Calculated properties

Q: What does rev-vdW-DF2 give for the band of the rock of CH3 bonded to Al and Mo (the lower in wavenumber of 2 such; one mode per cell) at the reacting site after the step AlHMe2 → AlMe2* + H* on bare (110)-oriented Mo (cell area 1.1 nm²) (remark: such values missed their lab check in r2SCAN+rVV10; the product may have lower forms)?
A: The harmonic wavenumber is 531 cm-1.

Task: estimate the DFT-PBEsol result for the band of the Al-O stretch of O bonded to Al and Mo (mixed with the Mo-O stretch of O bonded to Al and Mo; the lower in wavenumber of 2 such; one mode per cell) at the reacting site after the step MoO2Cl2 → MoO2Cl* + Cl* on bare (111)-oriented Al (cell area 1.1 nm²) (remark: such values missed their lab check in r2SCAN+rVV10; the product may have lower forms).
Answer: harmonic wavenumber 506 cm-1

Task: estimate the DFT-PBEsol result for the band of the antisymmetric deformation of CH3 bonded to C (mixed with the scissor of CH2 bonded to C and N; 4 modes per cell) at the reacting site after the step O-H* + SiMe3(NEt2) → O-SiMe2(NEt2)* + CH4 on Q³ α-cristobalite SiO₂(101) surface (4.9 SiOH nm⁻²) (cell area 1.6 nm²) (remark: such values missed their lab check in r2SCAN+rVV10; the product may have lower forms).
Answer: harmonic wavenumber (intensity-weighted mean) 1413 cm-1

Task: estimate the r2SCAN+rVV10 result for the band of the symmetric Hf-O stretch of O bonded to Hf and Zr (mixed with the Zr-O stretch of O bonded to Hf and Zr; antisymmetric Zr-O stretch of O bonded to Hf and three Zr; one mode per cell) at the reacting site after the step O-H* + O-HfCl3* → (O)2HfCl2* + HCl (earlier: HfCl4 binds at O-H and loses Cl as HCl) on hydroxylated monoclinic ZrO2(-111), with 4.5 bridging OH per nm² (1.3 nm² cell) (remark: such values missed their lab check in r2SCAN+rVV10; the product may have lower forms).
Answer: harmonic wavenumber 612 cm-1 and harmonic wavenumber with D in place of H 610 cm-1

Task: estimate the DFT-r2SCAN result for Si on Ga's site next to a vacancy of Ga in wurtzite GaN (space group P63mc) (charge 0, C1 symmetry, local vibrational mode: the highest of 7, mainly a stretch of N-Si) (remark: the ground state's spin is unsure).
Answer: harmonic wavenumber 926 cm-1, harmonic wavenumber (³⁰Si in place of ²⁸Si at the defect's Si) 919 cm-1 and harmonic wavenumber (¹⁵N in place of ¹⁴N at an N 1.70 Å from the defect's Si) 904 cm-1

Q: What does DFT-r2SCAN give for a nearest-neighbor V_{As}–C_{As} pair in gallium arsenide (charge 0, C1 symmetry, local vibrational mode: the 2nd highest of 3)?
A: The harmonic wavenumber is 563 cm-1, the harmonic wavenumber (64-site cell, one k-point) is 568 cm-1 and the harmonic wavenumber (¹³C in place of ¹²C at the defect's C) is 542 cm-1.

Q: What does r2SCAN+rVV10 give for the band of the bend of NH bonded to three Al (the 2nd highest in wavenumber of 4 such; one mode per cell) at the reacting site before the step N-H* + N-Hf(NH2)3* → (N)2Hf(NH2)2* + NH3 (earlier: HfCl4 binds at N-H and loses Cl as HCl, then NH3 replaces the grafted group's Cl with NH2, releasing HCl (three times)) on AlN(101̄0) passivated with one NH₂ group on every outermost Al and one H atom on every outermost N (cell area 0.9 nm²)?
A: The harmonic wavenumber is 990 cm-1 and the harmonic wavenumber with D in place of H is 790 cm-1.

Task: estimate the r2SCAN+rVV10 result for the band of the bend of CH bonded to two C (the 7th highest in wavenumber of 7 such; one mode per cell) at the reacting site after the step Si-H* + CoCp2 → Si-C5H5* + CoH(C5H5) on hydrogen-terminated silicon (100)-(2×1) with one hydrogen atom at each end of every dimer (cell area 1.2 nm²) (remark: the product may have lower forms).
Answer: harmonic wavenumber 718 cm-1 and harmonic wavenumber with D in place of H 554 cm-1

Task: estimate the r2SCAN+rVV10 result for the band of the rock of CH3 bonded to Al and Rh (the lower in wavenumber of 2 such; one mode per cell) at the reacting site before the step Cl* + AlMe2* → AlMe2Cl (earlier: AlMe2Cl monomer dissociates at its bond to Cl) on bare Rh(111) (1.0 nm² cell) (remark: such values missed their lab check in r2SCAN+rVV10).
Answer: harmonic wavenumber 607 cm-1 and harmonic wavenumber with D in place of H 449 cm-1

Task: estimate the rev-vdW-DF2 result for the band of the antisymmetric Si-N stretch of NH2 bonded to two Si (one mode per cell) at the reacting site after the step N-H* + MoCl5 → N-MoCl4* + HCl on NH₂/NH-terminated β-Si₃N₄(0001) (6.0 NH₂ nm⁻², 6.0 NH nm⁻²) (cell area 1.5 nm²) (remark: such values missed their lab check in r2SCAN+rVV10; other bonds also changed, which the equation doesn't show; the product may have lower forms; less sure, as it couples to atoms that were held).
Answer: harmonic wavenumber 701 cm-1

Task: estimate the HSE06 at r2SCAN's lattice result for N on O's site next to a vacancy of Al in θ-Al2O3 (space group C2/m) (charge +4, at a 3-fold site of O, Cs symmetry, local vibrational mode: the 2nd highest of 3) (remark: its lab check passed, but had no case like this; the structure may be metastable in r2SCAN).
Answer: harmonic wavenumber (100-site cell, one k-point) 1501 cm-1

Task: estimate the HSE06 at r2SCAN's lattice result for a nearest-neighbor N_{O}–Al_{La} pair in A-type lanthanum oxide (charge +2, at a 4-fold site of O, C1 symmetry, local vibrational mode: the 3rd highest of 5, mainly a stretch of O-Al) (remark: its lab check passed, but had no case like this).
Answer: harmonic wavenumber 695 cm-1

Task: estimate the rev-vdW-DF2 result for the band of the antisymmetric N-C stretch of CH3 bonded to N (mixed with the rock of CH3 bonded to N; one mode per cell) at the reacting site after the step SiMe3(NMe2) → SiMe3* + NMe2* on bare (111)-oriented Ag (cell area 1.2 nm²) (remark: such values missed their lab check in r2SCAN+rVV10; the product may have lower forms).
Answer: harmonic wavenumber 1120 cm-1

Task: estimate the DFT-r2SCAN result for a nearest-neighbor V_{O}–C_{O} pair in polar orthorhombic hafnium oxide (space group Pca2₁, no. 29) (charge -2, at a 4-fold site of O, C1 symmetry, local vibrational mode: the only one) (remark: its lab check passed, but had no case like this; may lie within the host's longitudinal optical band).
Answer: harmonic wavenumber 833 cm-1 and harmonic wavenumber (¹³C in place of ¹²C at the defect's C) 808 cm-1

Q: What does RPBE give for P on Ge's site next to interstitial O in diamond-cubic Ge (space group Fd-3m) (at the measured lattice, charge +1, Cs symmetry, local vibrational mode: the highest of 4, shared by the defect's O and P)?
A: The harmonic wavenumber (64-site cell, one k-point) is 920 cm-1.

Task: estimate the rev-vdW-DF2 result for the band of the Mo-O stretch of O bonded to Mo and Pt (one mode per cell) at the reacting site after the step MoO2Cl2 → MoO2Cl* + Cl* on bare (111)-oriented Pt (cell area 1.1 nm²) (remark: such values missed their lab check in r2SCAN+rVV10; the product may have lower forms).
Answer: harmonic wavenumber 780 cm-1

Task: estimate the rev-vdW-DF2 result for the band of the C-C stretch of CH bonded to two C and Ru (mixed with the bend of CH bonded to two C and Ru; the 3rd highest in wavenumber of 3 such; one mode per cell) at the reacting site before the step C5H5* → C5H4* + H* (earlier: Cp is adsorbed alone) on bare (0001)-oriented Ru (cell area 1.0 nm²) (remark: such values missed their lab check in r2SCAN+rVV10).
Answer: harmonic wavenumber 919 cm-1

Q: What does RPBE give for a nearest-neighbor O_{S}–F_{S} pair in molybdenite (molybdenum disulfide) (space group P6₃/mmc, no. 194) (2H polytype, at the measured lattice, charge -1, Cs symmetry, local vibrational mode: the 3rd highest of 4) (remark: may lie within the host's longitudinal optical band)?
A: The harmonic wavenumber is 475 cm-1.

Q: What does HSE06 at r2SCAN's lattice give for a nearest-neighbor C_{As}–C_{As} pair in CuAu-type In₀.₅Ga₀.₅As (In and Ga in alternate (001) planes (the real alloy is mostly random), charge +2, C1 symmetry, local vibrational mode: the 2nd highest of 4 found about its light atoms)?
A: The harmonic wavenumber (64-site cell, one k-point) is 427 cm-1.

Q: What does DFT-PBEsol give for the band of the bend of CH bonded to two C and Ru (mixed with the skeletal bend at CH bonded to two C and Ru; the 6th highest in wavenumber of 6 such; 5 modes per cell) at the reacting site after the step RuCp2 → Ru(C5H5)* + C5H5* on (2×2)-O/Ir(111), 0.25 ML in fcc hollow sites (cell area 1.0 nm²) (remark: such values missed their lab check in r2SCAN+rVV10; the product may have lower forms)?
A: The harmonic wavenumber (intensity-weighted mean) is 786 cm-1.

Task: estimate the HSE06 at r2SCAN's lattice result for Si on As's site next to interstitial H in cubic BAs (space group F-43m) (charge 0, Cs symmetry, local vibrational mode: the highest of 9, mainly a stretch of B-H) (remark: rough, as the stretch pulls hard on its neighbours).
Answer: harmonic wavenumber (64-site cell, one k-point) 2634 cm-1

Task: estimate the rev-vdW-DF2 result for the band of the Si-O stretch of OH bonded to Si (the higher in wavenumber of 2 such; one mode per cell) at the reacting site before the step O-H* + Hf(NMe2)4 → O-Hf(NMe2)3* + HNMe2 on OH-terminated 4H-SiC(0001) (one OH per surface Si atom) (cell area 1.0 nm²) (remark: an idealized termination).
Answer: harmonic wavenumber 875 cm-1

Task: estimate the DFT-r2SCAN result for F on O's site next to interstitial H in alpha-SnO (space group P4/nmm) (charge +2, C1 symmetry, local vibrational mode: the highest of 3, mainly a stretch of O-H).
Answer: harmonic wavenumber 3343 cm-1, harmonic wavenumber (72-site cell, one k-point) 3319 cm-1, harmonic wavenumber (D in place of the defect's H) 2435 cm-1 and harmonic wavenumber (¹⁸O in place of ¹⁶O at an O 0.98 Å from the defect's H) 3332 cm-1

Q: What does DFT-r2SCAN give for Mo on W's site next to interstitial H in 2H-WS2 (space group P63/mmc) (2H polytype, at the measured lattice, charge -1, Cs symmetry, local vibrational mode: the 4th highest of 4, mostly of atoms other than the defect's H, in a phonon gap) (remark: its lab check passed, but had no case like this)?
A: The harmonic wavenumber is 242 cm-1, the harmonic wavenumber (D in place of the defect's H) is 239 cm-1 and the harmonic wavenumber (³⁴S in place of ³²S at an S 1.45 Å from the defect's H) is 237 cm-1.